{"compound": "Ba3Mg3CuHg2", "space_group": "#189", "method": "PBEsol, quasi-harmonic to first order", "mean linear thermal expansion at 300 K by PBEsol [10⁻⁶/K]": 24.4, "mean Grüneisen parameter at 300 K by PBEsol": 1.47, "thermal pressure coefficient at 300 K by PBEsol [MPa/K]": 2.02}